Computed values

When the band of the in-plane vibration of H bonded to three Ru (the lower in wavenumber of 2 such; one mode per cell) at the reacting site after the step SiHMe3 → SiMe3* + H* on pristine Ru(0001) slab (1.0 nm² cell) is calculated with rev-vdW-DF2 (remark: not checked against measurements; the product may have lower forms), the infrared intensity (per cell, field normal to the surface) is 0.3 km/mol.
We ran r2SCAN+rVV10 on the band of the Si-O stretch of OH bonded to Si (mixed with the motion of the slab's own bonds; the higher in wavenumber of 2 such; one mode per cell) at the reacting site before the step O-MoCl4* + H2O → O-MoCl3(OH)* + HCl (earlier: MoCl5 binds at O-H and loses Cl as HCl) on α-cristobalite SiO2(101) with 4.9 single silanols per nm² (1.6 nm² cell) (remark: not checked against measurements) and found that its infrared intensity (per cell, field normal to the surface) is 150 km/mol.
When the band of the antisymmetric Al-O stretch of OH bonded to three Al (mixed with the bend of OH bonded to Al; motion of the slab's own bonds; 9 modes per cell) on (0001)-oriented α-Al₂O₃ with a hydroxylated surface (5.1 terminal and 5.1 bridging OH sites/nm²) (1.4 nm² cell) is calculated with rev-vdW-DF2 (remark: not checked against measurements), the infrared intensity (per cell, field normal to the surface) is 2.0 km/mol.
We ran r2SCAN+rVV10 on the band of the skeletal bend at CH bonded to two C and Si (mixed with the skeletal bend at CH bonded to two C; the higher in wavenumber of 2 such; one mode per cell) at the reacting site after the step Si-H* + CoCp2 → Si-C5H5* + CoH(C5H5) on Si(100)-(2×1) with the dangling bond of each dimer atom saturated by H (1.2 nm² cell) (remark: not checked against measurements; the product may have lower forms) and found that its infrared intensity (per cell, field normal to the surface) is 0.2 km/mol.
When the band of the scissor of NH2 bonded to Si (3 modes per cell) at the reacting site before the step N-H* + Hf(NMe2)4 → N-Hf(NMe2)3* + HNMe2 on NH₂/NH-terminated amorphous Si₃N₄ (4.3 NH₂/nm², 4.3 NH/nm²) (1.2 nm² cell) is calculated with GGA-PBEsol (remark: not checked against measurements; one small patch, and a learned potential made the glass), the infrared intensity (per cell, field normal to the surface) is 67 km/mol.
We ran GGA-PBEsol on the band of the rock of CH3 bonded to Al (the lower in wavenumber of 2 such; one mode per cell) at the reacting site after the step AlMe2(OiPr) → AlMe(OiPr)* + Me* on pristine Mo(110) slab (1.1 nm² cell) (remark: not checked against measurements; the product may have lower forms) and found that its infrared intensity (per cell, field normal to the surface) is 0.0 km/mol.
We ran r2SCAN+rVV10 on the band of the W-F stretch of F bonded to W (the 2nd highest in wavenumber of 3 such; one mode per cell) at the reacting site before the step O-WF5* + H2O → O-WF4(OH)* + HF (earlier: WF6 binds at O-H and loses F as HF) on amorphous InGaZnO₄ surface with 6.9 OH groups per nm² (1.2 nm² cell) (remark: not checked against measurements; one small patch, and a learned potential made the glass) and found that its infrared intensity (per cell, field normal to the surface) is 23 km/mol.